DFT results

At the rVV10 level, C2H3CuClN (P21/m) (same cell size and shape as C2H3AuClN) (remark: without LO-TO splitting) shows a highest Γ-point phonon frequency of 3022 cm^-1.
At the PET-OMat-S (machine-learned potential) level, WAl2Cu (P4/mmm) shows an E_form of 0.0 eV/atom.
According to r2SCAN meta-GGA, D022 TiAl3 (remark: without LO-TO splitting) has a highest Γ-point phonon frequency of 361 cm^-1.
According to MACE-MPA-0 (machine-learned potential), PdCu6Zn (P4/mmm) has a lowest optical phonon frequency at Γ (imaginary shown as negative) of 95.35 cm^-1.
According to r²SCAN+SOC, Y3Rh2In (P4/mmm) has a density of states within about 0.2 eV of the Fermi energy of 0.445 states/eV per atom.
According to DFT (PBEsol), KMg3ZnPAs2 (Pmm2) has a volume of 23 Å³/atom.
According to DFT (PBEsol), Al4TiGeO10 (Amm2) has a static dielectric constant κ of 13.
At the SG4 level, AlGeSb (R-3m) (same cell size and shape as GaGeSb) shows a theoretical electronic band gap of 0.0 eV.
At the BLYP level, BaSrLuAsO6 (F-43m) shows a static dielectric constant κ of 34.
According to DFT (PBEsol), CaSc2Au3 (P4/mmm) has a lowest optical phonon frequency at Γ (imaginary shown as negative) of 49.25 cm^-1, a basal-plane resistivity due to electron-phonon scattering at 300 K of 20.06 micro-ohm cm, a phonon-limited electrical resistivity ρ_c at 300 K of 44.76 micro-ohm cm, an electron-phonon mass enhancement parameter λ of 0.456 and an electron mean free path (EMFP) at 300 K of 5.484 nm.
According to GFN1-xTB (tight binding), InGa5B2As8 (R3m) has a volume of 21 Å³/atom.
According to optPBE-vdW, Sc2Ti4C3 (C2/m) has an E_form of -0.6 eV/atom.
At the DFT (PBEsol) level, Sc3RuAg2 (P4/mmm) (remark: without LO-TO splitting) shows a highest Γ-point phonon frequency of 292 cm^-1.
According to PET-OMat-S+D3(BJ) (machine-learned potential), Sr4Te3S (Pm-3m) has a shear modulus (VRH average) of 23.98 GPa, a Hill Young's modulus E_H of 59.41 GPa, a largest normal-mode wavenumber at the simulation cell's Brillouin-zone center of 150.9 cm^-1, a ΔE_mix vs. Fm-3m SrS and Fm-3m SrTe of 70.91 meV atom⁻¹, a Poisson's ratio (Voigt–Reuss–Hill average) of 0.238 and an aggregate compressional wave velocity V_P of 3.879 km s⁻¹.
At the HSE12 level, Cr3Ga (Fm-3m) shows a theoretical electronic band gap of 0.0 eV.
According to r2SCAN meta-GGA, MgLu2SiO6 (R-3) has a one-third of the trace of the high-frequency dielectric tensor of 3.874, a static refractive index n(0) averaged over directions of 1.968 and a signed birefringence (n_ε − n_ω) of -0.035.
At the DFT-LDA level, MnIrPtAl (F-43m) shows an E_form of -0.5 eV/atom.
According to PET-OMAD-S (machine-learned potential), YSi2NbO8 (I-4m2) has a volume of 11 Å³/atom.
At the SCAN+rVV10 level, YAgS2 (P3m1) shows a CBM effective mass of 0.90 m_e.
At the DFT-LDA level, 1T-HfTe2 (at 0.5 gigapascals) shows a density of states within about 0.2 eV of the Fermi energy of 0.319 states/eV per atom and a mean Fermi velocity ⟨v_F⟩ of 5.695 10⁵ m/s.
According to DFT-LDA, BeZn5SSe5 (Pm) has a theoretical electronic band gap of 1.4 eV.
According to rev-vdW-DF2, TiCu2Ga (P4/mmm) has a density of states within about 0.2 eV of the Fermi energy of 1.016 states/eV per atom and a mean Fermi velocity ⟨v_F⟩ of 3.088 10⁵ m/s.
At the GW (G0W0@r²SCAN) level, ScHfTaO6 (P42nm) (+4.5% uniaxial strain along [100], other dimensions held) shows a theoretical electronic band gap of 5.0 eV.
According to WC, Ta2TiNi (P4mm) (same cell size and shape as Zr2TiNi) has a density of states within about 0.2 eV of the Fermi energy of 0.906 states/eV per atom and a mean Fermi velocity ⟨v_F⟩ of 2.897 10⁵ m/s.
At the r2SCAN meta-GGA level, GaAl3P3Sb (Amm2) shows a theoretical electronic band gap of 0.5 eV.
According to rVV10, In3Ga5Se5S3 (P3m1) (biaxial ε_∥ = +0.75%, (0001) plane) has a volume of 26 Å³/atom.
At the DFT-LDA level, CsBr2 (C2/m) shows a lowest optical phonon frequency at Γ (imaginary shown as negative) of 17.51 cm^-1.
According to DFT (PBEsol), YNi2In (P63/mmc) has an intrinsic resistivity at 300 K of 21 micro-ohm cm.
According to DFT (PBEsol), CsRbSn2F6 (Pm) (on the lattice of CsRbGe2F6) has a lowest optical phonon frequency at Γ (imaginary shown as negative) of 37.05 cm^-1.
According to DFT (PBEsol), RbKLiTiOF5 (Imm2) has an E_form of -3.1 eV/atom.
At the HSE06 hybrid DFT level, V2MoIr (Fm-3m) shows a Poisson's ratio (Voigt–Reuss–Hill average) of 0.300, an aggregate compressional wave velocity V_P of 6.248 km s⁻¹, a polycrystalline shear wave velocity of 3.342 km s⁻¹ and a Debye temperature Θ_D from the average sound velocity of 464.6 K.
According to HSEsol, CaMoN2 (P63/mmc) has a theoretical lowest direct band-gap energy E_dir of 1.708 eV.